An ordered alloy with Re on 1 of 16 W sites in W (Im-3m) (neutral W15Re cell of symmetry Pm-3m, in tension along [100], other stresses relaxed) was studied in DFT-r2SCAN, where its length of the most stretched W–W bond at 12.5% tensile strain equals 3.556 Å, its length of the most stretched W–W bond at 13.6% tensile strain equals 3.594 Å, its length of the most stretched W–W bond at 15% tensile strain equals 3.651 Å and its length of the most stretched W–W bond at 17.5% tensile strain equals 3.748 Å.